First-principles data

compound, symmetry, system, theory, calculated energy band gap [eV]
CoVS3(100) surface, P21/m, 11.6 Å slab, DFT-HSE06, 0.0